Computed values

Calculations on the B_i defect in low quartz (SiO2) (charge +3, C2 symmetry, local vibrational mode: the 3rd highest of 4, in a phonon gap) with r2SCAN meta-GGA (remark: its lab check passed, but had no case like this) yield a harmonic frequency of 923 cm⁻¹ and a harmonic vibrational frequency with the defect's ¹¹B replaced by ¹⁰B of 933 cm⁻¹.
With DFT (PBEsol), we obtain for the band of the antisymmetric deformation of SiH3 bonded to Si (2 modes per cell) at the reacting site after the step SiH4(g) → SiH3* + H* (at two bonded surface atoms (bare Si and bare Si)) on (110)-oriented silicon with hydrogen surface termination outside the reaction site (lateral cell size 1.3 nm²) (remark: the product may have lower forms) a mean harmonic wavenumber weighted by IR intensity of 882 cm⁻¹.